Computed values

orthorhombic AgCuIn2 [Pmmm] was studied in optB86b-vdW, where its calculated band gap Eg equals 0.00 eV.
monoclinic Ge2SeSn2Te3 [Pm] (-2.25% axial strain in the [100] direction) was studied in HSE06@PBE (remark: doubtful: the step to a band edge, which was taken from another method's bands, may not hold here), where its calculated band gap Eg equals 0.39 eV.